Calculated properties

Calculations on an O atom (bonded to 1 In and 2 Ga at 1.81 to 2.27 Å) in amorphous InGaZnO4 (cooled at 270 K/ps) (defect-free, quenched sample 3) with HSE06 on r²SCAN geometries (remark: such values missed their lab check; a learned potential made the glass) yield a nuclear quadrupole coupling constant C_Q of ¹⁷O of 4.86 MHz.